{"formula": "hexagonal Laves phase TaCr₂", "case": "at 15 GPa", "xc": "PBEsol", "theoretical bandgap energy [eV]": 0.00}
{"formula": "Sr₂SnTiO₆", "sg": "Pmm2, #25", "xc": "PBEsol", "a-axis lattice constant [Å]": 3.982, "cell parameter along the b axis [Å]": 7.919, "cell parameter along the c axis [Å]": 4.010, "crystal density [g/cm^3]": 5.750, "avg. NN distance r_NN [Å]": 2.090}
{"formula": "Ta₃B₂Si", "sg": "P3̄m1, #164", "case": "+1.6% uniaxial strain along [0001]", "xc": "LDA", "mean lateral strain ε_lat [%]": -0.546}
{"formula": "LaNiZn₂", "sg": "Cmmm, #65", "case": "+3.6% uniaxial strain along [010]", "xc": "PBEsol", "average volume per atom [Å³ per atom]": 18.9}
{"formula": "simple cubic elemental antimony", "xc": "PBEsol", "density of states N(E) averaged over approximately E_F ± 0.2 eV [states/eV per atom]": 0.499, "Fermi velocity averaged over the Fermi surface [10⁵ m/s]": 15.81}
{"formula": "AgAlSSe", "sg": "Cc, #9", "case": "-1.5% biaxial strain in the (010) plane", "xc": "HSE06@PBE", "theoretical E_g^dir [eV]": 2.577}
{"formula": "TaTiV₂O₈", "sg": "Cm, #8", "case": "-3% biaxial strain in the (001) plane", "xc": "r2SCAN+D3(BJ)", "magnetization M [μB/atom]": 0.25}
{"formula": "Al₃InP₄", "sg": "P4̄3m, #215", "case": "-0.5% biaxial strain in the (001) plane", "xc": "PBEsol", "harmonic average of the effective mass of holes over crystal directions [m0]": 0.358, "strain-induced change in total energy [meV/atom]": 0.404, "mean in-plane stress σ_∥ (positive = tensile) [GPa]": -0.583}